Within r2SCAN-D4/SMD//B3LYP-D4, W-O bond breaking by acid hydrolysis (H$_{3}$O⁺, aqueous) in the WO$_{2}$(OH)-OWO$_{2}$OH cluster model of WO$_{3}$ (no further explicit waters, etchant at 1 mol/L, hydrolysis) (remark: this method missed its lab check; includes the metal's uptake of water; the metal may hold too few waters; with so few waters the separated reactants lie too high, so the etchant seems too reactive; forms with a further bridge, which can be much lower, were left out) is found to have a ΔG of the reactant complex vs. separated reactants (25 °C) of -16.6 kJ mol⁻¹ and a free energy of the product complex with respect to the isolated reactants at 25 °C of 19.9 kJ mol⁻¹.

Within HSE, the O interstitial at the a-SiO$_{2}$/a-InGaZnO$_{4}$ interface, structural model 2 (4.0 Å into the amorphous InGaZnO4 from interface 2, bonded to 2 In + 1 Zn at charge +2, bonded to 2 In + 1 Zn at charge -2) (remark: one site in one model; a metastable level; the defect moves or rebonds away from this site; not converged with the cell's size; its depth differs with its charge; this method missed its lab check; includes rebonding) is found to have a vertical charge transition level above the VBM of amorphous InGaZnO$_{4}$ (charge -1 → -2) of 3.47 eV, a reorganization energy in the final charge state, q = -1 → -2 of 1.99 eV and a configuration-coordinate difference ΔQ between the -1 and -2 charge states of 14.5 amu^½ Å.

The vacancy-B pair (V$_{\mathrm{Ti}}$–B$_{\mathrm{i}}$) in titanium disilicide (TiSi$_{2}$) (Fddd) (in a hole beside the vacant site, with a the shortest axis and c the longest) was studied in r²SCAN (remark: another form has nearly the same energy), where its relaxation volume V$_{rel}$ calculated with a supercell of 192 lattice sites equals 2.4 Å³, its shortest defect–Si distance equals 1.96 angstrom, its B–vacancy-centre distance equals 2.77 angstrom and its Bader charge of the B defect atom equals -2.36 e.

Within r²SCAN, an interstitial Cr atom (Cr$_{\mathrm{i}}$) in sinoite (disilicon dinitride oxide) (in the lowest form on its migration path) (remark: a rival form or path lies close; the supercell may bias an open shell's anisotropy; not checked against measurements) is found to have a lowest of the three principal elastic dipole components, charge +2, Fermi level pinned to the VBM (positive = lattice dilation) of -11.8 eV, an intermediate principal value of the elastic dipole tensor (positive = expansive) for charge state +2, Fermi level at the VBM of -6.6 eV and a P$_{1}$ in the +2 charge state for E$_{F}$ = E$_{v}$ (elastic dipole principal values ordered P$_{1}$ ≥ P$_{2}$ ≥ P$_{3}$, positive for dilatation of the crystal) of -2.7 eV.

A Pt atom occupying an Al lattice site (PtAl) in rhombohedral aluminium trifluoride was studied in HSE (remark: this charge state isn't settled), where its distance between Pt and its nearest neighbor F in the -1 charge state equals 2.12 angstrom, its Pt dopant offset from the lattice site at q = -1 equals 0.00 angstrom, its distance between Pt and its nearest neighbor F in the -2 charge state equals 1.93 angstrom, its Pt dopant offset from the lattice site at q = -2 equals 1.08 angstrom, its distance between Pt and its nearest neighbor F in the -3 charge state equals 1.96 angstrom and its Pt dopant offset from the lattice site at q = -3 equals 1.29 angstrom.

Within DD-RSH-CAM, a Gd atom occupying a Ta lattice site (GdTa) in LiNbO3-type lithium metatantalate (remark: a further charge may be stable) is found to have a highest stable defect charge state of 4 e and a lowest value of q among the stable charge states of -2 e.

Within r2SCAN ΔSCF on HSE06 geometries, a Si atom (bonded to 3 Si at 2.34 to 2.36 Å and 1 Ge at 2.37 Å; 4.9 Å from the defect's centre; 7.6 Å into the Si0.75Ge0.25 from the interface) at interstitial H (charge +1; 6.8 Å into the Si0.75Ge0.25 from the interface) in a stack of SiO$_{2}$ on Si$_{0.75}$Ge$_{0.25}$(001) biaxially strained to the Si lattice constant (remark: atoms' shifts narrowly missed their lab check; one small model of the interface; the alloy is an ordered stand-in; the frozen core made Si's shifts 12% too large in test molecules) is found to have a Si 2p core-level shift (CLS) from the mean binding energy inside the Si$_{0.75}$Ge$_{0.25}$ in the absence of the defect of 0.25 eV.

solid Os(C9H5F3N3)2(CO)2 (C9H5F3N3 has SMILES FC(F)(F)c1cc(-c2ccccn2)[n-]n1) (molecular crystal, space group P2/c, 4 formula units per primitive cell, an ordered model of a disordered crystal) was studied in r2SCAN-D4//rev-vdW-DF2 (remark: the same calculation in rev-vdW-DF2 missed its lab check on differences between like compounds; melting and decomposition are ignored; this method overstates metal-organics' vapor pressures, on average over tenfold; a very soft mode may overstate the entropy and pressure), where its log₁₀[p$_{vap}$(25 °C)/Pa] equals -8.3, its log₁₀[p$_{vap}$(175 °C)/Pa] equals 0.5, its log₁₀[p$_{vap}$(225 °C)/Pa] equals 2.2, its log₁₀[p$_{vap}$(275 °C)/Pa] equals 3.6 and its temperature at which the vapour pressure of the solid reaches 1 Torr equals 495 K.

HCHO adsorbed on Mo(110) precovered with 1.7 C6H6 per nm² (1.75 nm² cell) was studied in rev-vdW-DF2, where its sum of net atomic Bader charges over the adsorbate equals -1.03 e, its adsorption-induced work function shift Δφ equals -0.01 eV and its highest harmonic vibrational frequency of the adsorbate equals 2911 1/cm.

gaseous Me2NNH2 (name: 1,1-dimethylhydrazine) was studied in G0W0@ωB97X-D3(BJ)//ωB97X-D3(BJ) (remark: not checked against measurements), where its electron binding energy of occupied level 10, numbered downward from the highest with degenerate levels taken together equals 20.4 eV, its electron binding energy of occupied level 11, numbered downward from the highest with degenerate levels taken together equals 23.1 eV, its electron binding energy of occupied level 12, numbered downward from the highest with degenerate levels taken together equals 25.6 eV and its electron binding energy of occupied level 13, numbered downward from the highest with degenerate levels taken together equals 30.2 eV.

Within ωB97X-D3(BJ), the transition state for gas-phase ligand exchange between RhCl(PF3)2 and SiH2I2 to give RhI(PF3)2 and SiH2ClI (singlet-state reaction) is found to have a length of the Rh-Cl bond being cleaved of 2.37 angstrom, a Mayer bond order for the Rh-Cl bond being cleaved of 0.52, a length of the Si-I bond being cleaved of 2.72 angstrom, a Mayer bond order for the Si-I bond being cleaved of 0.65, a bond-forming Rh···I distance of 2.59 angstrom and a Mayer bond order of the forming Rh-I bond of 0.67.

Within HSE06 on r2SCAN geometries, an O atom (bonded to 2 Ga and 1 Zn; 2.89 Å from the defect) at interstitial H (charge -1; as a hydroxyl; nearest metals Zn at 2.5 Å, Zn at 2.6 Å, Zn at 3.0 Å, Ga at 3.0 Å and Zn at 3.2 Å) in amorphous gallium-zinc oxide (1:1 Ga:Zn) (remark: such values missed their lab check; a learned potential made the glass; metals trap two of the electrons) is found to have a ¹⁷O quadrupolar coupling constant C_Q of 4.88 MHz.

Within r²SCAN, O on N's site next to a vacancy of N in beta-Si3N4 (P63/m) (on the N site with 3 Si neighbours at a mean 1.73 Å and the N site with 3 Si neighbours at a mean 1.74 Å, net spin 0 μB at charge +2 and 1 μB at charge +1, in a metastable form at charge +1) (remark: one charge is never the lowest (negative U); the pair isn't bound at some charges; such values missed their lab check) is found to have a Franck–Condon relaxation energy in charge state +2 after a vertical transition from charge state +1 of 0.89 eV, a Huang–Rhys factor S for relaxation in charge state +2 from the geometry of charge state +1 of 18, an effective phonon energy ħΩ in charge state +2, along the +2/+1 configuration coordinate of 43 meV, a Franck–Condon relaxation energy in charge state +1 after a vertical transition from charge state +2 of 0.87 eV, a Huang–Rhys factor S for relaxation in charge state +1 from the geometry of charge state +2 of 18 and an effective phonon energy ħΩ in charge state +1, along the +2/+1 configuration coordinate of 41 meV.

Within r2SCAN+rVV10 with HSE06 band edges, an interstitial Fe atom (Fe$_{\mathrm{i}}$) in hexagonal cadmium(II) selenide (with the pure elements as reservoirs) (remark: a lower state may be missing; not checked against measurements) is found to have a midgap formation energy of 1.37 eV and a most stable charge state with the Fermi level at midgap of 2 e.

Within HSE, the N-Si pair (N$_{\mathrm{i}}$–Si$_{\mathrm{Ga}}$) in gallium mononitride (GaN) (charge +1, spin 1/2, about Cs symmetry, nucleus: Ga with 4 N at 1.96 Å, 2.9 Å from the atom with the most spin) (remark: the sign means little, as η is near 1) is found to have a ⁶⁹Ga quadrupole coupling constant of 4.03 MHz and an EFG asymmetry parameter η of 0.98.

Within G0W0@ωB97X-D3(BJ)//ωB97X-D3(BJ), gaseous CBr2I2 (name: dibromodiiodomethane) is found to have an electron binding energy of occupied level 1, numbered downward from the highest with degenerate levels taken together of 9.5 eV, an electron binding energy of occupied level 2, numbered downward from the highest with degenerate levels taken together of 9.7 eV, an electron binding energy of occupied level 3, numbered downward from the highest with degenerate levels taken together of 9.9 eV, an electron binding energy of occupied level 4, numbered downward from the highest with degenerate levels taken together of 10.5 eV, an electron binding energy of occupied level 5, numbered downward from the highest with degenerate levels taken together of 10.6 eV and an electron binding energy of occupied level 6, numbered downward from the highest with degenerate levels taken together of 10.8 eV.

the first intermediate in the aqueous cleavage of the Si-N bond of Si(OSiH3)3-NHSiH3 (a cluster model of silicon oxynitride) by water (helped by NH3) (3 further explicit waters, etchant at 1 mol/L, associative path; at this point: adduct) was studied in B3LYP-D4/C-PCM, where its interatomic distance r(Si-N) for the bond to the departing group equals 1.724 angstrom.

Within HSE, an Au atom occupying a La lattice site (AuLa) in rhombohedral perovskite lanthanum aluminium oxide is found to have a distance between Au and its nearest neighbor O in the +1 charge state of 2.02 angstrom, an Au dopant offset from the lattice site at q = +1 of 0.87 angstrom, a distance between Au and its nearest neighbor O in the 0 charge state of 2.04 angstrom, an Au dopant offset from the lattice site at q = 0 of 0.76 angstrom, a distance between Au and its nearest neighbor O in the -2 charge state of 2.53 angstrom and an Au dopant offset from the lattice site at q = -2 of 0.03 angstrom.

Ru$_{36}$Mo$_{24}$N$_{40}$ as a non-crystalline solid (melt-quenched, atoms at rest) was studied in LDA + Kubo-Greenwood on PBEsol geometries (remark: the same calculation in r2SCAN missed its lab check on glasses; some light atoms bonded to each other; not fully relaxed; a learned potential made the glass), where its residual (temperature-independent) part of the resistivity equals 186 μΩ cm.

An O atom (bonded to 1 In and 3 Zn at 1.99 to 2.19 Å) in amorphous indium-zinc oxide (1:5 In:Zn) (defect-free, quenched sample 3) was studied in r2SCAN with semicore states (remark: such values missed their lab check; a learned potential made the glass), where its ¹⁷O quadrupolar coupling constant C_Q equals -2.89 MHz.

Within r2SCAN+rVV10, the reaction C2H2(g) → C2H2* (addition to dangling bonds; one C atom bonds to each site) at two neighbouring rebonded atoms at a step's foot (bare Si and bare Si) on clean Si(001)-2×1 with rebonded SB steps (4.73 nm² cell) (remark: a structure isn't fully relaxed; the saddle may be that of another motion; the steps were kept buckled, though a level form with spins is lower in some methods; the surface has already gained unpaired spins) is found to have a zero-point correction to E$_{a}$ from the adsorbed state of -0.12 eV.

Within r2SCAN+rVV10, a shorted capacitor of polar (Pca21) Hf0.5Zr0.5O2 (001) between Mo(110) electrodes (8 cation planes thick, ordered alloy, bcc Mo strained to fit the film, abrupt single-domain model, polarization counted from cubic fluorite, polarized from bottom to top, with one added O atom in the bottom electrode, one per 79 Å², neutral cell, planes counted from the interface that the polarization points away from) (remark: not checked against measurements) is found to have a change in band position relative to the Fermi level in cation plane 7 on introducing the defect of -0.06 eV and a change in band position relative to the Fermi level in cation plane 8 on introducing the defect of -0.03 eV.

Within r²SCAN, La on Zr's site next to Y on Zr's site in HfZrO4 (Pc) (polar orthorhombic phase, Hf and Zr in alternate (001) planes, charge 0) is found to have a Bader partial charge q on one oxygen atom lying 1.7 Å from the defect center of -0.74 e, a Bader partial charge q on one oxygen atom lying 1.9 Å from the defect center of -1.33 e, a Bader partial charge q on one oxygen atom lying 2.3 Å from the defect center of -1.31 e, an average Bader charge of 2 O atoms 2.7 Å from the defect center of -1.35 e, a Bader partial charge q on one oxygen atom lying 2.8 Å from the defect center of -1.33 e and a Bader partial charge q on one oxygen atom lying 3.0 Å from the defect center of -0.76 e.

Within HSE06 ΔSCF on r2SCAN+rVV10 geometries, a surface O atom (bonded to 2 Zr, and to Al of the adsorbate; 0.2 Å below the adsorbate-free surface's top heavy atom) beside the adsorbed product of the step O-H* + AlMe2Cl → O-AlMeCl* + CH4 on hydroxylated monoclinic ZrO$_{2}$ (001) facet with 7.5 μ-OH groups per nm² (coverage 0.93 per nm²) (remark: its lab check passed, but had no case like this; the product may have lower forms) is found to have a BE(O 1s) relative to E$_{vac}$ of the surface prior to adsorption (single-line experimental calibration) of 535.49 eV and a XPS chemical shift of O 1s from the substrate component of 0.44 eV.